Simulation summary

## SnBa4F10 in I4/m, tetragonal
r²SCAN results
n-type DOS effective mass: 2.1 mₑ
effective density of states in the conduction band at 300 K: 7.5e+19 cm⁻³
energy separation to the next conduction band: 0.27 eV
effective hole mass: 7.1 mₑ
effective hole mass for density of states calculations: 13 mₑ
effective density of states in the valence band at 300 K: 1.2e+21 cm⁻³

## Na8GeO6 in P63cm
r²SCAN results
n-type DOS effective mass: 0.40 mₑ
effective density of states in the conduction band at 300 K: 6.4e+18 cm⁻³
energy separation to the next conduction band: 1.04 eV
effective hole mass: 13 mₑ
effective hole mass for density of states calculations: 16 mₑ
effective density of states in the valence band at 300 K: 1.6e+21 cm⁻³

## In2Tl3KI6 in C2/m, monoclinic
r2SCAN+rVV10 results
n-type DOS effective mass: 0.61 mₑ
effective density of states in the conduction band at 300 K: 1.2e+19 cm⁻³
energy separation to the next conduction band: 0.52 eV
effective hole mass: 0.56 mₑ
effective hole mass for density of states calculations: 0.74 mₑ
effective density of states in the valence band at 300 K: 1.6e+19 cm⁻³

## Cu2YPrO2S2 in P4mm, tetragonal
r²SCAN results
n-type DOS effective mass: 0.41 mₑ
effective density of states in the conduction band at 300 K: 6.6e+18 cm⁻³
energy separation to the next conduction band: 0.48 eV
effective hole mass: 1.3 mₑ
effective hole mass for density of states calculations: 2.8 mₑ
effective density of states in the valence band at 300 K: 1.2e+20 cm⁻³